{"formula": "AuAl2 on AlGaSb2(001)", "xc": "r2SCAN", "interface energy [J/m2]": 0.802}
{"formula": "Ti5Ge3/Si(110) interface", "xc": "r2SCAN", "interface energy [J/m2]": 0.0452}
{"formula": "Lu on AlP(110)", "xc": "r2SCAN", "interface energy [J/m2]": -1.59}
{"formula": "Na/CdTe(001) interface", "xc": "r2SCAN", "interface energy [J/m2]": -2.50}
{"formula": "IrSi/InAlAs2(110) interface", "xc": "r2SCAN", "interface energy [J/m2]": 1.23}
{"formula": "Ti/InGaP2(001) interface", "xc": "r2SCAN", "interface energy [J/m2]": -1.90}
{"formula": "Pt2Ge/BeTe(110) interface", "xc": "r2SCAN", "interface energy [J/m2]": 0.703}
{"formula": "YSb on ZnTe(110)", "xc": "r2SCAN", "interface energy [J/m2]": -0.598}
{"formula": "TiSi/SiGe(110) interface", "xc": "r2SCAN", "interface energy [J/m2]": 1.53}
{"formula": "Rh/AlGaSb2(001) interface", "xc": "r2SCAN", "interface energy [J/m2]": -1.59}
{"formula": "Ru2Si on Si(001), with segregated Te", "xc": "r2SCAN", "interface energy [J/m2]": 0.116}
{"formula": "NiSi/InGaP2(001) interface", "xc": "r2SCAN", "interface energy [J/m2]": 1.15}
{"formula": "ZrGe2/AlAs(110) interface", "xc": "r2SCAN", "interface energy [J/m2]": 0.779}
{"formula": "Bi on InAs(001)", "xc": "r2SCAN", "interface energy [J/m2]": 0.556}
{"formula": "RhSi on Ge(001)", "xc": "r2SCAN", "interface energy [J/m2]": 1.15}
{"formula": "Os/InAlAs2(110) interface", "xc": "r2SCAN", "interface energy [J/m2]": 1.54}
{"formula": "Li/CdSe(0001) interface", "xc": "r2SCAN", "interface energy [J/m2]": -3.94}
{"formula": "MoSi2 on InP(001)", "xc": "r2SCAN", "interface energy [J/m2]": 1.49}
{"formula": "Ta/Ge(110) interface", "xc": "r2SCAN", "interface energy [J/m2]": 0.945}
{"formula": "Ni2Si on AlP(110)", "xc": "r2SCAN", "interface energy [J/m2]": 1.31}
{"formula": "Be/InP(110) interface", "xc": "r2SCAN", "interface energy [J/m2]": 1.63}
{"formula": "Ba/AlP(001) interface", "xc": "r2SCAN", "interface energy [J/m2]": -1.10}
{"formula": "Au/InP(110) interface", "xc": "r2SCAN", "interface energy [J/m2]": 0.507}
{"formula": "Yb/InGaAs2(001) interface", "xc": "r2SCAN", "interface energy [J/m2]": -2.80}
{"formula": "TiSi on InGaAs2(001)", "xc": "r2SCAN", "interface energy [J/m2]": 0.728}
{"formula": "Lu/AlGaAs2(110) interface", "xc": "r2SCAN", "interface energy [J/m2]": -2.27}
{"formula": "Lu/Cd2SeTe(001) interface", "xc": "r2SCAN", "interface energy [J/m2]": -2.14}
{"formula": "Gd/Si(110) interface", "xc": "r2SCAN", "interface energy [J/m2]": -2.38}
{"formula": "Ca5Si3/Si(001) interface", "xc": "r2SCAN", "interface energy [J/m2]": 0.267}
{"formula": "Lu/SiGe(001) interface", "xc": "r2SCAN", "interface energy [J/m2]": -2.91}
{"formula": "Cr on CdTe(110)", "xc": "r2SCAN", "interface energy [J/m2]": 2.14}
{"formula": "TiSi/GaP(110) interface", "xc": "r2SCAN", "interface energy [J/m2]": 1.15}